a collision-limit estimate on r²SCAN-D4//PBE0-D3(BJ) run on gas-phase reaction SnF4(PMe3) → SnF4 + PMe3 (remark: not checked against measurements) finished: log10 of an upper bound on the high-pressure rate constant in s⁻¹ at 200 °C = 2.1, log10 of an upper bound on the high-pressure rate constant in s⁻¹ at 300 °C = 4.9, log10 of an upper bound on the high-pressure rate constant in s⁻¹ at 400 °C = 6.9
r²SCAN on HSE06 geometries run on HfZrO4 (Pc), C on O's site next to a vacancy of O, polar orthorhombic phase, Hf and Zr in alternate (001) planes, charge +1, spin 1/2, on the O site with 2 Hf and 2 Zr at a mean 2.19 Å and the O site with 2 Hf and 2 Zr at a mean 2.19 Å, about C1 symmetry, nucleus: O with 2 Hf at 2.06 to 2.12 Å and 1 Zr at 2.11 Å, 2.83 Å from the atom with the most spin (remark: this charge is never the stable one) finished: ¹⁷O NQCC = 1.28 MHz, atomic spin population (Voronoi partitioning) = 0.028 electrons
rev-vdW-DF2 run on atomic F adsorbate on the TaSi2(10-12) surface with Si termination (remark: this method missed its lab check on binding energies) finished: harmonic Gibbs free energy of adsorption at 10 Pa and 200 °C = -4.08 eV, harmonic Gibbs free energy of adsorption at 10 Pa and 300 °C = -3.87 eV, harmonic Gibbs free energy of adsorption at 10 Pa and 400 °C = -3.67 eV
rev-vdW-DF2//r²SCAN+rVV10 run on β-Si3N4(0001) surface with 6.0 OH groups and 6.0 NH groups per nm², etch step (*N)2(*NH)Si(OH) + H2O(g) → (*N)2Si(OH)2···*NH2 (H2O adding across the Si-N back bond (to *NH)), 1.50 nm² supercell (remark: not checked against measurements; the surface is metastable, as it has a lower form) finished: binding energy of the reactant to the surface (negative if bound) = -0.58 eV, ΔE (separated reactants → product) = 0.91 eV
optB88-vdW//r²SCAN+rVV10 run on amorphous SiO2 with 4.1 OH per 100 Å² of surface, MoF6 adsorbed on a full inhibitor layer of trimethoxy(propyl)silane (bound by Si(nPr)(OMe)3 + H* → SiC5H13O2* + CH4O; 2.8 per nm²), less one molecule per cell,, 1.45 nm² surface unit cell (remark: not checked against measurements; one patch of a glass that a learned potential made; the slab has a lower form) finished: molecular adsorption energy, E(surface + molecule) − E(surface) − E(molecule) = -0.69 eV
ωB97M-V//ωB97X-D3(BJ) run on gaseous Mn(allyl), name: (allyl)manganese finished: multiplicity of the electronic ground state = 7
r²SCAN+rVV10//rev-vdW-DF2 run on BH2Cl* on Ni(111) (remark: the same calculation in rev-vdW-DF2 missed its lab check on binding energies) finished: harmonic Gibbs free energy of adsorption at 10 Pa and 200 °C = -1.01 eV, harmonic Gibbs free energy of adsorption at 10 Pa and 300 °C = -0.75 eV, harmonic Gibbs free energy of adsorption at 10 Pa and 400 °C = -0.50 eV
ωB97M-V/SMD//B3LYP-D4 run on aqueous cleavage of the P-O bond of PO(OH)2-OPO(OH)2 (a cluster model of phosphosilicate glass) by F⁻, associative pathway, 3 additional explicit waters, etchant concentration 1 mol/L (remark: this method missed its lab check) finished: relative Gibbs energy of the pre-reactive complex (25 °C, separated reactants as zero) = -46.0 kJ mol⁻¹, G_rel of the P–F bond-forming, H-transfer transition state TS1 (25 °C, zero at separated reactants) = 31.1 kJ mol⁻¹, relative Gibbs energy of the intermediate adduct (25 °C, separated reactants taken as zero) = 3.3 kJ mol⁻¹, relative Gibbs energy of TS2 at 25 °C (P-O cleavage and 2 H transfers, separated reactants set to zero) = 7.1 kJ mol⁻¹, product-complex free energy at 25 °C, referenced to the free reactants = -79.9 kJ mol⁻¹
PBEsol on rescaled r²SCAN geometries run on Au (Fm-3m), free-standing [111] nanowire (d = 1.47 nm), 69 atoms per period finished: electronic density of states at the Fermi energy, N(E_F) = 0.367 states/(eV atom)
transition-state theory on rev-vdW-DF2//r²SCAN+rVV10 run on clean W(110), reaction Si2Cl6 → Si2Cl5* + Cl* at a full inhibitor layer of butanethiol (bound by BuSH → C4H9* + S* + ½ H2; 2.7 per nm²), 1.48 nm² supercell, gas pressure 10 Pa (remark: not checked against measurements; an unconfirmed saddle; the product can fall back, so it assumes a further step that takes 1 s; with estimated vibrations) finished: log10 of the net turnover frequency in s⁻¹ at 250 °C, neglecting competing reactions = -12.0, log10 of the net turnover frequency in s⁻¹ at 400 °C, neglecting competing reactions = -12.4, log10 of the net turnover frequency in s⁻¹ at 550 °C, neglecting competing reactions = -12.6
PBEsol + non-self-consistent spin-orbit coupling on rescaled r²SCAN geometries run on Ir (Fm-3m), freestanding 0.68 nm thick membrane with (110) surface orientation, made, thickness: 5 atomic layers, top-side adsorbate: ordered N at 9.5 atoms/nm², temperature: 300 K, transport direction: [001] (remark: not checked against measurements; for the clean film: functionals differ widely on its moments) finished: fraction of the adsorbate-free film's ballistic conductance along the same lattice direction = 0.731
HSE06 hybrid DFT run on O vacancy near the interface of the (001) face of monoclinic HfO2 on amorphous SiO2, depth 3.4 Å into m-HfO2 measured from interface 1, 3 Hf neighbours (remark: one site in one model; the defect moves or rebonds away from this site) finished: total spin moment in charge state +2 = 0.00 Bohr magnetons, d_min(Hf–Hf) across the vacancy, q = +2 = 3.33 Å
r2SCAN meta-GGA run on non-crystalline In–Ga–Zn oxide with [In]:[Ga]:[Zn] = 10:1:1, Ga atom (bonded to 4 O; 3.15 Å from the defect) at interstitial H (charge -1; as H on metal; nearest metals In at 1.9 Å, In at 2.3 Å, In at 2.9 Å, Ga at 3.1 Å and Ga at 3.4 Å) (remark: not checked against measurements; a learned potential made the glass; usually not the lowest form at this charge; without the cell's charged background, about 0.2 eV higher per unit of positive charge; with the core hole its sign may differ) finished: Ga 1s binding energy shift in the initial-state approximation, relative to the Ga mean in the pristine film = -0.19 eV, change in the atom's initial-state Ga 1s binding energy on introducing the defect = 0.01 eV
r²SCAN+rVV10 run on wurtzite-structured AlN(0001) thin film with rhenium (0001) top and bottom electrodes shorted together, 8 cation planes thick, hcp Re strained to fit the film, abrupt single-domain model, planes counted from the interface that the polarization points away from (remark: not checked against measurements) finished: cation–anion polar displacement along the film normal in cation plane 7 = 0.59 Å, cation–anion polar displacement along the film normal in cation plane 8 = 0.63 Å
HSE06 on r²SCAN geometries run on ZnTe (F-43m), 1/6[11-2](111) slip, glide-set plane, 2% in-plane biaxial compression (remark: not checked against measurements) finished: γ_usf with in-plane atomic positions held fixed and relaxation along the plane normal = 667 mJ/m², GSFE at full slip (normal relaxation only) = 15.5 mJ/m²
PBEsol on HSE06 geometries run on diamond cubic Si (Fd-3m), interstitial C, charge -1, spin 1/2, about Cs symmetry, nucleus: Si with 4 Si at 2.33 to 2.36 Å, 5.49 Å from the atom with the most spin, mean of 2 alike (remark: the isotropic part lacks core polarization) finished: ²⁹Si isotropic hyperfine coupling constant = -23.4 MHz, axial component b of the ²⁹Si hyperfine tensor (A∥ = a + 2b) = -0.56 MHz